{"formula": "SrHSBr", "sg": "P6_3mc, #186", "xc": "DFT-LDA", "remark": "doubtful: it includes the strain energy of another functional's geometry", "formation energy [eV per atom]": -1.54}
{"formula": "CdAl4As4Se", "sg": "R3m, #160", "xc": "r2SCAN meta-GGA", "formation energy [eV per atom]": -0.65}
{"formula": "HfMoSi", "sg": "P-62m", "xc": "r2SCAN meta-GGA", "formation energy [eV per atom]": -0.66}
{"formula": "TiNb2Mo2Co", "sg": "I4/mmm, #139", "xc": "HSE06 hybrid DFT", "formation energy [eV per atom]": -0.04}